DFT-r2SCAN gives orthorhombic Li2MgF4 [Cmmm] a formation enthalpy of -3.38 eV per atom.

r2SCAN, from the Fermi surface gives cubic VMnOs2 [Fm-3m] a mean plasma frequency of 4.70 eV.

r2SCAN, from the Fermi surface gives trigonal Fe2N [P-3m1] a mean plasma frequency of 1.98 eV.

r2SCAN, from the optical spectrum gives hexagonal ScRuP [P-62m] an intraband plasma energy ħω_p of 4.10 eV.

DFT-r2SCAN gives triclinic MgBe2F6 [P1] a net magnetic moment μ of 0.00 μ_B/atom.

optB86b-vdW gives tetragonal Ca3Cu2S2F4 [I4/mmm] a D_calc of 4.03 g/cm^3 and a decomposition energy ΔE_d (compound minus competing phases) of 0 meV per atom.

r2SCAN, averaged at 300 K predicts that trigonal Ag2MgSe2 [P-3m1] has a direction-averaged hole mass of 0.56 m0.

PBEsol, quasi-harmonic to first order predicts that hexagonal Zr5Ge3B [P6_3/mcm] has an a-axis thermal expansion coefficient at 300 K (PBEsol) of 6.5 ppm/K, an α_b (300 K, PBEsol) of 6.5 ppm/K and an α_c (300 K, PBEsol) of 9.5 ppm/K.

DFT-HSE06 gives Tl2CdSe2 [I-42d] a calculated bandgap energy of 1.30 eV.

PBEsol, from the optical spectrum predicts that tetragonal SrNb2O5 [I4_1/amd] (wavelength: 633, thickness: 10) has an intraband plasma energy ħω_p of 4.34 eV.

Boltzmann equation in r2SCAN gives layered LiRhO2 [R-3m] (temperature: 300) an orientationally averaged κ_lat at 300 K from r2SCAN of 6.3 W/mK, a lattice thermal conductivity along the least conductive direction at 300 K (BTE, r2SCAN) of 2.79 W/mK, a highest-to-lowest directional ratio of lattice thermal conductivity κ_l at 300 K obtained by solving the BTE with r2SCAN force constants of 2.90, a mean relative phonon linewidth at 300 K (BTE, r2SCAN) of 6.1 % and a wave-like tunneling fraction of the lattice thermal conductivity at 300 K from the Boltzmann transport equation with r2SCAN of 5 %.

an independent-particle absorption spectrum with spin-orbit coupling (r2SCAN, with HSE06's shift) gives trigonal HgAsO3 [P-31m] (gap: HSE06, wavelength: 589, thickness: 500) a calculated blueshift of the optical absorption onset from the electronic band gap, spin–orbit effects included of 0.34 eV, a real part of the complex refractive index at 589 nm including spin-orbit effects of 2.09 and an optical birefringence at λ = 589 nm with spin-orbit interaction of 0.338.

r2SCAN+rVV10, at 0 K, by one route gives orthorhombic K2SiO3 [Cmcm] a spontaneous polarization of 0.0 μC/cm².

PBEsol, quasi-harmonic to first order gives orthorhombic Y2Au [Pnma] an average α_L (PBEsol, 300–1000 K) of 10.5 ppm/K, an average linear thermal expansion coefficient at 300 K (PBEsol) of 10.3 ppm/K, a thermodynamic Gruneisen parameter γ_th from PBEsol at T = 300 K of 1.28 and a (∂P/∂T)_V at 300 K from PBEsol of 2.08 MPa/K.

DFT-r2SCAN predicts that Sc3Se8 [R-3] has a D_calc of 4.60 g/cm^3, a decomposition energy ΔE_d (compound minus competing phases) of 175 meV per atom and a crystal binding energy relative to isolated atoms of 4.11 eV per atom.

DFT-HSE06 predicts that SrReN3 [R3c] has a calculated bandgap energy of 1.45 eV.

DFT-HSE06 gives Li3AgS2 [Ibam] a calculated bandgap energy of 3.13 eV.

r2SCAN+rVV10 predicts that rhombohedral RbPCl6 [R-3m] has a formation enthalpy of -1.16 eV per atom.

DFT-PBEsol gives cubic Sc3MgZr4Pt8 [Pm-3m] a D_calc of 12.26 g/cm^3 and a density of states at the Fermi level of 0.75 per eV per atom.

r2SCAN+rVV10 gives K2Ni3As3 [P-6m2] a cell volume per atom of 21.2 Å³ per atom.

r2SCAN+rVV10 gives cubic La4AlCl3 [Pm-3m] a cell volume per atom of 26.7 Å³ per atom.

DFT-r2SCAN gives cubic perovskite CsMgH3 a calculated lowest direct bandgap of 4.43 eV.

derived from a calculation of effective masses (r2SCAN on HSE06's structure, without spin-orbit coupling) gives double perovskite Ba2CdWO6 [Fm-3m] a heavier-to-lighter carrier mean effective mass ratio (r2SCAN) of 2.23.

r2SCAN+D4 predicts that orthorhombic CuC4N3 [Ima2] (remark: without LO-TO splitting) has a top zone-centre optical mode of 2295 cm^-1.

r2SCAN+rVV10 gives tetragonal ThNI [P4/nmm] a calculated energy gap of a single layer in vacuum of 3.10 eV.

Measurements on Li2SnO3 (β, C2/c) find a density of 4.98 g/cm³ (single crystal, X-ray density, X-ray diffraction). DFT-r2SCAN predicts that monoclinic Li2SnO3 [C2/c] has a D_calc of 5.15 g/cm^3, a decomposition energy ΔE_d (compound minus competing phases) of -49 meV per atom and a crystal binding energy relative to isolated atoms of 4.55 eV per atom.

a learned potential, on a structure that the potential relaxed and DFT didn't gives rhombohedral Li2YPd2Be3 [R-3m] a MLIP-relaxed volume (no DFT relaxation) of 13.94 Å³ per atom, a ΔE_f with both energy and relaxation from an ML potential instead of DFT of -0.309 eV per atom and a machine-learned force field energy above the hull of competing phases (MLFF-optimised geometry, not optimised by DFT) of 134 meV per atom.

DFT-r2SCAN gives monoclinic Sc3Ti2N5 [C2/m] a cell volume per atom of 10.5 Å³ per atom.

DFT-r2SCAN gives orthorhombic Ni3Zn5 [Cmmm] a r2SCAN resistivity of a square wire of width 8 nm at 300 K of 16.3 uOhm cm.

DFT (LDA) gives monoclinic Rb2K(TeO3)F [Cm] a formation enthalpy of -2.00 eV per atom.

DFT-r2SCAN predicts that rhombohedral Li8Pb3 [R-3m] has a net magnetic moment μ of 0.00 μ_B/atom.

DFT-r2SCAN gives tetragonal MoTc2Ge [P4_2/mmc] a formation enthalpy of -0.01 eV per atom.